{"formula": "Ca2Al2Sn2O9", "sg": "Pbcn", "case": "self-trapped electron", "xc": "r2SCAN", "remark": "no self-trapped carrier was found", "trapping energy [eV]": 0.00}
{"formula": "HfSnSi2O7", "sg": "C2, monoclinic", "case": "small electron polaron", "xc": "r2SCAN", "trapping energy [eV]": 1.31, "level below conduction band [eV]": 2.72, "distortion energy [eV]": 1.37, "hopping barrier [eV]": 0.52}
{"formula": "Ca3Al2N4", "sg": "C2/c", "case": "self-trapped electron", "xc": "r2SCAN", "remark": "no self-trapped carrier was found", "trapping energy [eV]": 0.00}
{"formula": "half-Heusler TaPtGa", "case": "hole trapped by its own lattice distortion", "xc": "r2SCAN", "remark": "no self-trapped carrier was found", "trapping energy [eV]": 0.00}
{"formula": "Ba2CaPd3O6", "sg": "Fmmm, orthorhombic", "case": "small electron polaron", "xc": "r2SCAN", "trapping energy [eV]": 0.82, "level below conduction band [eV]": 1.77, "distortion energy [eV]": 0.95, "hopping barrier [eV]": 0.36}
{"formula": "C5H5AgClN3O3", "sg": "P21212, orthorhombic", "case": "small electron polaron", "xc": "r2SCAN+rVV10", "remark": "the carrier may be free", "trapping energy [eV]": 0.26, "level below conduction band [eV]": 0.68, "distortion energy [eV]": 0.42}
{"formula": "YMoB4", "sg": "Pbam, orthorhombic", "case": "small electron polaron", "xc": "r2SCAN", "remark": "no self-trapped carrier was found", "trapping energy [eV]": 0.00}
{"formula": "BaAs2", "sg": "Pc, monoclinic", "case": "small electron polaron", "xc": "r2SCAN+rVV10", "remark": "no self-trapped carrier was found", "trapping energy [eV]": 0.00}
{"formula": "Rb2S2", "sg": "P-62m, hexagonal", "case": "hole trapped by its own lattice distortion", "xc": "r2SCAN+rVV10", "trapping energy [eV]": 0.39, "level above valence band [eV]": 0.95, "distortion energy [eV]": 0.56, "hopping barrier [eV]": 0.13}
{"formula": "PdGeSeS2", "sg": "C2/m, monoclinic", "case": "hole trapped by its own lattice distortion", "xc": "r2SCAN+rVV10", "remark": "no self-trapped carrier was found", "trapping energy [eV]": 0.00}
{"formula": "wurtz-stannite Ag2CdGeS4", "case": "small electron polaron", "xc": "r2SCAN", "remark": "no self-trapped carrier was found", "trapping energy [eV]": 0.00}
{"formula": "Ca2ScSbO6", "sg": "P21/c, monoclinic", "case": "hole trapped by its own lattice distortion", "xc": "r2SCAN", "trapping energy [eV]": 0.64, "level above valence band [eV]": 1.76, "distortion energy [eV]": 1.12, "hopping barrier [eV]": 0.27}
{"formula": "BeZnSi2As4", "sg": "I-4", "case": "self-trapped electron", "xc": "r2SCAN", "remark": "no self-trapped carrier was found", "trapping energy [eV]": 0.00}
{"formula": "Zn3WN4", "sg": "Pmn21", "case": "self-trapped hole", "xc": "r2SCAN", "remark": "no self-trapped carrier was found", "trapping energy [eV]": 0.00}
{"formula": "PtS2", "sg": "R-3m, rhombohedral", "case": "small electron polaron", "xc": "r2SCAN+rVV10", "remark": "no self-trapped carrier was found", "trapping energy [eV]": 0.00}
{"formula": "NaSi", "sg": "C2/c, monoclinic", "case": "small electron polaron", "xc": "r2SCAN", "remark": "no self-trapped carrier was found", "trapping energy [eV]": 0.00}